Calculated properties

gaseous IrOCl3⁻, doublet, anion of: trichlorooxoiridium / ωB97X-D3(BJ) (remark: a ground state's spin is unsure) / maximum Cl-Ir-O angle: 146 degrees